Simulation summary

BaSrTa2N2O4 (Cm) by LDA (remark: doubtful: it includes the strain energy of another functional's geometry) -> mixing energy relative to SrTaNO2 and BaTaNO2 in the Ima2 structure 11.02 meV/atom